Computed values

Crystal  Symmetry  Case  Functional  Result
Na2MgSi2O6  #43  -  DD-r2SCANH  difference between the lowest direct and fundamental band gaps (E_dir − Eg) in DD-r2SCANH 0.00 eV
Y2Zr3Ge4  #62  -  r2SCAN meta-GGA  weighted surface energy of the Wulff shape 1.49 J m-2; area fraction of the dominant facet family in the Wulff shape 21 %; Wulff shape flatness 1.07; elongation of the equilibrium morphology 1.05; sphericity Ψ of the equilibrium particle shape 0.96; formation energy E_f of 5 nm NPs -0.729 eV per atom
Rh5B2  #15  -  r2SCAN meta-GGA  r²SCAN ΔE_ads(C) 1.41 eV
CrCo  #123  (101) facet  BEEF-vdW, on RPBE's structures  BEEF-vdW adsorption energy of COOH -1.86 eV; ΔE(*COOH) − ΔE(*HCOO) from DFT with BEEF-vdW 0.20 eV; BEEF-vdW adsorption energy of HCOO -2.05 eV
Zr2S3  #12  (001) facet  r2SCAN meta-GGA  electron work function 3.14 eV
LiTi2N3  #71  neutral N-site vacancy, N-rich regime  r2SCAN meta-GGA  E_f 1.94 eV
PbSn(BO3)2  #148  -  r2SCAN meta-GGA  energy of the self-trapped hole level above the valence band maximum 1.54 eV; self-trapping energy of the hole polaron 0.56 eV
La3Au4  #148  (10-10) facet  r2SCAN meta-GGA  E_surf 0.91 J m-2
KNaTiO3  #15  -  HSE06 hybrid DFT  calculated Eg^dir 5.51 eV; density 3.04 g cm⁻³; formation energy ΔEcp relative to the most competing phases -16 meV per atom
ZrFe5Si3  #176  -  r2SCAN meta-GGA  modulus of rigidity (G) 68 GPa; elastic modulus (E) 178 GPa
MgCdSeS  #156  -  HSEsol  calculated bandgap 2.35 eV
Tl2Ti4SbO4(PO4)5  #5  -  HSE06 hybrid DFT  calculated Eg^dir 4.13 eV; calculated band gap with SOC 4.13 eV; density 4.38 g cm⁻³; formation energy ΔEcp relative to the most competing phases 32 meV per atom
Zr3PbC  #63  -  r2SCAN meta-GGA  formation energy from the elements -0.68 eV per atom
BaPd3Au2  P6/mmm  (21-32) surface  r2SCAN meta-GGA  E_surf 1.18 J m-2
Sc2GeSe4  #227  (111) facet  r2SCAN+rVV10  IP 4.38 eV
CsAsBr4  #12  -  r2SCAN+rVV10  formation energy from the elements -1.03 eV per atom